DFT results

TiAgAl (P63/mmc) / GGA-PBEsol / bulk modulus B0 123 GPa
MgZn3W4O16 (No. 3) / PET-OMAD-S+D3(BJ) (machine-learned potential) / bulk modulus B0 158 GPa